{"formula": "ZB GaAs", "case": "pair made of a vacancy on the As sublattice and a Sn-on-Ga substitution (V_As–Sn_Ga), in its lowest form at each charge", "xc": "HSE06", "hydrostatic strain-induced shift in formation energy for charge state q = +2 at ΔV/V = -1.5%, with E_F at the valence band maximum [meV]": 66, "hydrostatic strain-induced shift in formation energy for charge state q = +2 at ΔV/V = +1.5%, with E_F at the valence band maximum [meV]": -79, "strain-induced change in formation energy of the defect in charge state +2 with the Fermi level at the valence band maximum, most favourable orientation, (001) biaxial strain of -2% [meV]": 218, "strain-induced change in formation energy of the defect in charge state +2 with the Fermi level at the valence band maximum, most favourable orientation, (001) biaxial strain of +2% [meV]": 120, "formation enthalpy change of the defect in charge state +2 with uniaxial loading along [110] to -1% strain, preferred orientation, Fermi energy at the valence-band edge [meV]": 127, "formation enthalpy change of the defect in charge state +2 with uniaxial loading along [110] to +1% strain, preferred orientation, Fermi energy at the valence-band edge [meV]": 24}
{"formula": "Ti_N in the outermost plane of the TiN(100) surface", "case": "Ti relaxes off the site", "xc": "BEEF-vdW on rescaled rev-vdW-DF2 geometries", "remark": "the same calculation in rev-vdW-DF2 missed its lab check on pure metals; magnetic, but relaxed without spin; metastable, as the impurity lies lower away from the site", "substitution energy of Ti for N, Ti from solid Ti, N returned to gaseous NH3 minus 3/2 H2 [eV]": 4.41}